{"formula": "ordered Al0.5Ga0.5P", "sg": "Cm, monoclinic", "xc": "GFN1-xTB (tight binding)", "V/N [Å^3/atom]": 21.9}